{"compound": "Zr2MoO6", "space_group": "P-1", "method": "r²SCAN+U", "remark": "without scattering by spins", "lattice thermal conductivity along the a axis at 300 K from the Boltzmann transport equation with r2SCAN+U [W m-1 K-1]": 23.12, "lattice thermal conductivity along the b axis at 300 K (BTE, r2SCAN+U) [W m-1 K-1]": 13.64, "c-axis lattice thermal conductivity at 300 K from the Boltzmann transport equation with r2SCAN+U [W m-1 K-1]": 17.16, "maximum directional κL at 300 K from the r2SCAN+U phonon Boltzmann transport equation [W m-1 K-1]": 23.12, "r2SCAN+U BTE mean phonon thermal conductivity at 300 K neglecting phonon-isotope scattering [W m-1 K-1]": 18.11}
{"compound": "LiNiSnO4", "space_group": "Imma", "method": "r²SCAN+U", "remark": "without scattering by spins", "lattice thermal conductivity along the a axis at 300 K from the Boltzmann transport equation with r2SCAN+U [W m-1 K-1]": 11.80, "lattice thermal conductivity along the b axis at 300 K (BTE, r2SCAN+U) [W m-1 K-1]": 9.74, "c-axis lattice thermal conductivity at 300 K from the Boltzmann transport equation with r2SCAN+U [W m-1 K-1]": 8.93, "maximum directional κL at 300 K from the r2SCAN+U phonon Boltzmann transport equation [W m-1 K-1]": 11.80, "r2SCAN+U BTE mean phonon thermal conductivity at 300 K neglecting phonon-isotope scattering [W m-1 K-1]": 10.39}
{"compound": "BaMn2O4", "space_group": "P21/m, no. 11", "method": "r²SCAN+U", "remark": "without scattering by spins", "lattice thermal conductivity along the a axis at 300 K from the Boltzmann transport equation with r2SCAN+U [W m-1 K-1]": 10.57, "lattice thermal conductivity along the b axis at 300 K (BTE, r2SCAN+U) [W m-1 K-1]": 3.71, "c-axis lattice thermal conductivity at 300 K from the Boltzmann transport equation with r2SCAN+U [W m-1 K-1]": 3.58, "maximum directional κL at 300 K from the r2SCAN+U phonon Boltzmann transport equation [W m-1 K-1]": 10.57, "r2SCAN+U BTE mean phonon thermal conductivity at 300 K neglecting phonon-isotope scattering [W m-1 K-1]": 5.89}
{"compound": "BaCu2O2", "space_group": "I41/amd, no. 141", "method": "r²SCAN+U", "lattice thermal conductivity along the a axis at 300 K from the Boltzmann transport equation with r2SCAN+U [W m-1 K-1]": 2.90, "lattice thermal conductivity along the b axis at 300 K (BTE, r2SCAN+U) [W m-1 K-1]": 2.90, "c-axis lattice thermal conductivity at 300 K from the Boltzmann transport equation with r2SCAN+U [W m-1 K-1]": 2.23, "maximum directional κL at 300 K from the r2SCAN+U phonon Boltzmann transport equation [W m-1 K-1]": 2.90, "phonon mean free path at 50% cumulative lattice thermal conductivity at 300 K (BTE, r2SCAN+U) [nm]": 11.3, "r2SCAN+U BTE mean phonon thermal conductivity at 300 K neglecting phonon-isotope scattering [W m-1 K-1]": 2.69}
{"compound": "MnTi2O2(PO4)2", "space_group": "P21/c, no. 14", "method": "r²SCAN+U", "remark": "without scattering by spins", "lattice thermal conductivity along the a axis at 300 K from the Boltzmann transport equation with r2SCAN+U [W m-1 K-1]": 4.32, "lattice thermal conductivity along the b axis at 300 K (BTE, r2SCAN+U) [W m-1 K-1]": 3.59, "c-axis lattice thermal conductivity at 300 K from the Boltzmann transport equation with r2SCAN+U [W m-1 K-1]": 3.82, "maximum directional κL at 300 K from the r2SCAN+U phonon Boltzmann transport equation [W m-1 K-1]": 4.74, "r2SCAN+U BTE mean phonon thermal conductivity at 300 K neglecting phonon-isotope scattering [W m-1 K-1]": 4.04}
{"compound": "Cu2Cd3(PO4)4", "space_group": "P1, no. 1", "method": "r²SCAN+U", "lattice thermal conductivity along the a axis at 300 K from the Boltzmann transport equation with r2SCAN+U [W m-1 K-1]": 1.85, "lattice thermal conductivity along the b axis at 300 K (BTE, r2SCAN+U) [W m-1 K-1]": 1.66, "c-axis lattice thermal conductivity at 300 K from the Boltzmann transport equation with r2SCAN+U [W m-1 K-1]": 2.18, "maximum directional κL at 300 K from the r2SCAN+U phonon Boltzmann transport equation [W m-1 K-1]": 2.55, "phonon mean free path at 50% cumulative lattice thermal conductivity at 300 K (BTE, r2SCAN+U) [nm]": 27.2, "r2SCAN+U BTE mean phonon thermal conductivity at 300 K neglecting phonon-isotope scattering [W m-1 K-1]": 1.96}
{"compound": "double perovskite Ba2NiMoO6", "method": "r²SCAN+U", "remark": "without scattering by spins", "lattice thermal conductivity along the a axis at 300 K from the Boltzmann transport equation with r2SCAN+U [W m-1 K-1]": 6.60, "lattice thermal conductivity along the b axis at 300 K (BTE, r2SCAN+U) [W m-1 K-1]": 6.60, "c-axis lattice thermal conductivity at 300 K from the Boltzmann transport equation with r2SCAN+U [W m-1 K-1]": 6.60, "maximum directional κL at 300 K from the r2SCAN+U phonon Boltzmann transport equation [W m-1 K-1]": 6.60, "r2SCAN+U BTE mean phonon thermal conductivity at 300 K neglecting phonon-isotope scattering [W m-1 K-1]": 6.71}
{"compound": "YAgCr2O8", "space_group": "I-4", "method": "r²SCAN+U", "lattice thermal conductivity along the a axis at 300 K from the Boltzmann transport equation with r2SCAN+U [W m-1 K-1]": 2.44, "lattice thermal conductivity along the b axis at 300 K (BTE, r2SCAN+U) [W m-1 K-1]": 2.44, "c-axis lattice thermal conductivity at 300 K from the Boltzmann transport equation with r2SCAN+U [W m-1 K-1]": 1.76, "maximum directional κL at 300 K from the r2SCAN+U phonon Boltzmann transport equation [W m-1 K-1]": 2.44, "phonon mean free path at 50% cumulative lattice thermal conductivity at 300 K (BTE, r2SCAN+U) [nm]": 9.5, "r2SCAN+U BTE mean phonon thermal conductivity at 300 K neglecting phonon-isotope scattering [W m-1 K-1]": 2.22}